r2SCAN+rVV10 run on bare NiAl(110), B atom (in B2H5; bonded to 3 H and B, and to 2 Ni and Al of the surface) of reacted B2H6 (split into B2H5 (on Al and Ni) and H (on Ni)), coverage 1.08 per nm² (remark: other products may be lower) finished: shortest B–H bond length = 1.23 angstrom, longest B–H bond length = 1.30 angstrom, length of the B–B bond = 1.79 angstrom, min. B-Ni bond length (to surface) = 2.11 angstrom, max. B-Ni bond length (adsorbate-substrate) = 2.18 angstrom, adsorbate–substrate bond distance d(B–Al) = 2.29 angstrom